r²SCAN gives rhombohedral NiIrTe6 (No. 148) a Vzz at the Ir nucleus of -2.21 ×10²¹ V/m² and an EFG asymmetry parameter η at the Ir site of 0.00. r²SCAN gives tetragonal Mg6Pd2Au (No. 136) a Vzz at the Au nucleus of 11.4 ×10²¹ V/m², an EFG asymmetry parameter η at the Au site of 0.07, an absolute value of eQV_zz/h at the gold nucleus of 150 MHz and a highest zero-field quadrupole resonance frequency of the Au nuclei of 75.1 MHz. r²SCAN predicts that RuIrZn (I4mm) has a Vzz at the Ir nucleus of 0.84 ×10²¹ V/m² and an EFG asymmetry parameter η at the Ir site of 0.00. r2SCAN+rVV10 predicts that tetragonal Cs2AuHCl6 (No. 139) has a Vzz at the Au nucleus of -1.48 ×10²¹ V/m² and an EFG asymmetry parameter η at the Au site of 0.00. r²SCAN gives tetragonal V8Os (No. 139) a Vzz at the Os nucleus of 9.13 ×10²¹ V/m², an EFG asymmetry parameter η at the Os site of 0.00, an absolute value of eQV_zz/h at the osmium nucleus of 190 MHz and a highest zero-field quadrupole resonance frequency of the Os nuclei of 95.0 MHz. r²SCAN predicts that orthorhombic Mg6Rh5Ir (No. 71) has a Vzz at the Ir nucleus of -0.88 ×10²¹ V/m², an EFG asymmetry parameter η at the Ir site of 0.38, an absolute value of eQV_zz/h at the iridium nucleus of 17.4 MHz and a highest zero-field quadrupole resonance frequency of the Ir nuclei of 8.91 MHz. r²SCAN gives tetragonal Pd4AuIn3 (No. 123) a Vzz at the Au nucleus of -4.11 ×10²¹ V/m² and an EFG asymmetry parameter η at the Au site of 0.00. r²SCAN predicts that orthorhombic LaAuOSe (No. 67) has a Vzz at the Au nucleus of -30.3 ×10²¹ V/m² and an EFG asymmetry parameter η at the Au site of 0.56. r²SCAN gives tetragonal Y5Ag4Au (No. 123) a Vzz at the Au nucleus of -4.17 ×10²¹ V/m², an EFG asymmetry parameter η at the Au site of 0.00, an absolute value of eQV_zz/h at the gold nucleus of 55.1 MHz and a highest zero-field quadrupole resonance frequency of the Au nuclei of 27.6 MHz. r²SCAN predicts that monoclinic Y2IrO6 (No. 14) has a Vzz at the Ir nucleus of -8.10 ×10²¹ V/m², an EFG asymmetry parameter η at the Ir site of 0.38, an absolute value of eQV_zz/h at the iridium nucleus of 160 MHz and a highest zero-field quadrupole resonance frequency of the Ir nuclei of 81.9 MHz. r²SCAN predicts that orthorhombic Mn3Pd3Au2 (No. 65) has a Vzz at the Au nucleus of 12.2 ×10²¹ V/m², an EFG asymmetry parameter η at the Au site of 0.92, an absolute value of eQV_zz/h at the gold nucleus of 161 MHz and a highest zero-field quadrupole resonance frequency of the Au nuclei of 91.3 MHz. r²SCAN predicts that tetragonal MgAu4Zn2 (No. 139) has a Vzz at the Au nucleus of 23.7 ×10²¹ V/m² and an EFG asymmetry parameter η at the Au site of 0.83. r²SCAN predicts that monoclinic Ni3Pt2Cu2 (No. 12) has a Vzz at the Pt nucleus of -2.90 ×10²¹ V/m² and an EFG asymmetry parameter η at the Pt site of 0.57. r²SCAN gives Ta3Nb2Pt (P4/mmm) a Vzz at the Pt nucleus of -24.6 ×10²¹ V/m² and an EFG asymmetry parameter η at the Pt site of 0.00. r2SCAN+rVV10 predicts that tetragonal K5AuPoO2 (No. 123) has a Vzz at the Au nucleus of -58.7 ×10²¹ V/m², an EFG asymmetry parameter η at the Au site of 0.00, an absolute value of eQV_zz/h at the gold nucleus of 777 MHz and a highest zero-field quadrupole resonance frequency of the Au nuclei of 388 MHz. r²SCAN gives tetragonal CaPt2AlSi (No. 119) a Vzz at the Si nucleus of -0.92 ×10²¹ V/m². r²SCAN predicts that cubic Au3Sb (No. 221) has a Vzz at the Au nucleus of -5.90 ×10²¹ V/m², an EFG asymmetry parameter η at the Au site of 0.00, an absolute value of eQV_zz/h at the gold nucleus of 78.0 MHz and a highest zero-field quadrupole resonance frequency of the Au nuclei of 39.0 MHz. r²SCAN predicts that Ba3PtAg2 (P2/m) has a Vzz at the Pt nucleus of -7.75 ×10²¹ V/m² and an EFG asymmetry parameter η at the Pt site of 0.84. r²SCAN predicts that NiIr2Sn4 (R-3m) has a Vzz at the Ir nucleus of -19.9 ×10²¹ V/m² and an EFG asymmetry parameter η at the Ir site of 0.00. r²SCAN predicts that tetragonal MnNi2AuN (No. 123) has a Vzz at the Au nucleus of -4.62 ×10²¹ V/m², an EFG asymmetry parameter η at the Au site of 0.18, an absolute value of eQV_zz/h at the gold nucleus of 61.1 MHz and a highest zero-field quadrupole resonance frequency of the Au nuclei of 30.7 MHz. r²SCAN gives orthorhombic Y3Os (No. 62) a Vzz at the Os nucleus of 15.7 ×10²¹ V/m², an EFG asymmetry parameter η at the Os site of 0.15, an absolute value of eQV_zz/h at the osmium nucleus of 327 MHz and a highest zero-field quadrupole resonance frequency of the Os nuclei of 164 MHz. r²SCAN predicts that rhombohedral TaNbAuC (No. 160) has a Vzz at the C nucleus of 0.15 ×10²¹ V/m². r²SCAN predicts that monoclinic Cu2HgGeTeS3 (No. 8) has a Vzz at the Hg nucleus of -11.3 ×10²¹ V/m² and an EFG asymmetry parameter η at the Hg site of 0.74. r²SCAN gives orthorhombic CuAuSi (No. 69) a Vzz at the Au nucleus of 27.0 ×10²¹ V/m² and an EFG asymmetry parameter η at the Au site of 0.17.